Simulation summary

According to hybrid DFT (HSE06), HMnOI [Pmc21] (-3% biaxial strain in the (010) plane) has a net spin moment of 0.0 Bohr magnetons per atom. At the vdW-DF-cx level, Re2Mo2S7Se [P3m1, #156] (at 2 GPa) shows a DOS near E_F (about ±0.4 eV) of 0.494 states/eV per atom. According to PET-OMat-S (machine-learned potential), Sn5HfN8 [R-3m, #166] has a B_0 of 161 GPa. Measurements on unstrained Co0.6Ni0.4 (alloy, Fm-3m) find a saturation moment per atom of 1.33 μB. According to DFT-PBEsol, Ni2Co3 [P4/mmm, #123] ((110) in-plane biaxial strain of +2.25%) has a net spin moment of 1.3 Bohr magnetons per atom.